Hf2ZrS6 in P-3m1, -0.75% uniaxial strain along [1-100] by PBE -> calculated minimum direct energy gap 1.462 eV